DFT results

When the metal atom (of those within 4 Å) whose 1s level changes most at an O vacancy (charge +2) in amorphous mixed oxide of indium, gallium and zinc in the atomic proportions 3:1:1 is calculated with LAK ΔSCF on r2SCAN geometries (remark: not checked against measurements; a learned potential made the glass; some sites include a lasting rearrangement of the glass), the site-to-site variation (1σ) in the Zn 2p core-level shift across the 8 sites where the atom in question is Zn is 0.27 eV. We ran HSE06-D3//r2SCAN+rVV10 on CO adsorbed on bare Ge(111), with adatoms and rest atoms (2×2) (coverage 0.60 per nm², intact) (remark: the same calculation in r2SCAN+rVV10 missed its lab check; at best metastable, as a reacted form is lower in r2SCAN+rVV10) and found that its adsorption energy (negative if bound) is -0.23 eV. We ran GGA-PBEsol on a single adatom of W at a step of type A (square microfacet) on Rh(111) (remark: the same calculation in r2SCAN+rVV10 missed its lab check on metal adatoms; the adatom is metastable, as it's lower once it enters or rearranges the surface) and found that its E_ads(step foot) relative to the gas-phase atom (negative = exothermic) is -8.717 eV. When an O atom (bonded to 2 In, 1 Ga and 1 Zn; 3.22 Å from the defect) at an O vacancy holding two H (charge +2; as one H on metal and a hydroxyl; the missing O was bonded to 4 In; nearest metals In at 2.1 Å, In at 2.3 Å, In at 2.3 Å, In at 2.6 Å and Ga at 3.5 Å) in amorphous mixed oxide of indium, gallium and zinc in the atomic proportions 3:1:2 is calculated with HSE06 on r2SCAN geometries (remark: such values missed their lab check; a learned potential made the glass), the ¹⁷O quadrupole coupling constant (C_Q) is -2.94 MHz.